crystal	symmetry	system	functional	remark	result
orthorhombic Cd4STe3 (010) surface	Pmm2	top layer CdS, then CdTe, from the bulk band edges	HSE06	-	electron affinity 4.32 eV
tetragonal Ba2O6TaY	I4/m	missing Ta atom	HSE06	-	transition level above valence band (+3/-1) 1.76 eV; transition level below conduction band (+3/-1) 3.31 eV; transition level above valence band (-1/-5) 2.15 eV; transition level below conduction band (-1/-5) 2.91 eV
monoclinic O6SrV2	C2/m	W-on-vanadium substitution	r2SCAN with HSE06 band edges	further charges may be stable; The perfect crystal gains by a distortion that a defect or a carrier set off in another calculation, so it is probably unstable at 0 K, and these numbers are for the undistorted form	transition level above valence band (+1/0) 3.14 eV; transition level below conduction band (+1/0) 0.85 eV
double perovskite Ba2O6SbSc	-	H interstitial	HSE06	-	transition level above valence band (+1/-1) 4.13 eV; transition level below conduction band (+1/-1) 1.22 eV
AlSb	F-43m	O on Sb's site	r2SCAN+rVV10 with HSE06 band edges	further charges may be stable	zero phonon line (electron capture at charge +1) 1.13 eV; relaxation energy (electron capture at charge +1) 0.25 eV; mean phonon energy (electron capture at charge +1) 22 meV; lower bound on the Huang Rhys factor (electron capture at charge +1) 11.7; classical barrier to nonradiative capture (electron capture at charge +1) 0.75 eV; emission peak if radiative (electron capture at charge +1) 0.87 eV
BN	F-43m	N vacancy	r2SCAN	v_N can rearrange into a lower defect	transition level above valence band (+3/+2) -0.15 eV; transition level above valence band (+2/+1) 0.11 eV; transition level above valence band (+1/0) 3.99 eV; transition level above valence band (0/-1) 4.18 eV
Y5Mg4Pd	P4/mmm	(001) surface, ending in Y over Mg, Y, Mg, Y and Pd and, on the other side, ending in Mg over Y, Mg, Y and Pd	r2SCAN	-	mean surface energy 1.01 J/m²; mean tensile surface stress averaged over directions 1.2 N/m
monoclinic Mg4Se6Sn	Cc	vanadium-on-Sn substitution, under the most favorable growth conditions for the defect	r2SCAN+rVV10 with HSE06 band edges	-	formation energy with Fermi level in mid gap 0.48 eV
Mg2ZnO3	P-3m1	(10-10) surface, ending in O (out of MgO) over Mg (out of MgO) and ZnO, from the bulk band edges	r2SCAN	-	electron affinity 4.08 eV
hexagonal RbMgF3	P63/mmc	interstitial H	DD-RSH-CAM	-	transition level above valence band (+1/-1) 9.87 eV; transition level below conduction band (+1/-1) 3.73 eV
HgInAsSe	R3m	interstitial H	HSE06	-	transition level above valence band (+1/0) 0.20 eV; transition level below conduction band (+1/0) 0.00 eV
Ba2In2O5	Pmm2	(100) surface, ending in In2O3 over Ba2O2, from the bulk band edges	r2SCAN	-	electron affinity 4.17 eV